Within r²SCAN+rVV10, a (111) BaTiO₃/BaSnO₃ perovskite SL (1 and 1 cation planes in turn, stress-free, space group Fm-3m) (remark: not checked against measurements) is found to have an average bond length at the Ba sites of 2.865 Å, a shortest nearest-neighbour bond length at Ba sites of 2.865 Å, a Ba-site ECoN of 12.0, a maximum barium offset with respect to its site in the ideal structure of 0.00 Å, an average bond length at the Sn sites of 2.074 Å and a shortest nearest-neighbour bond length at Sn sites of 2.074 Å.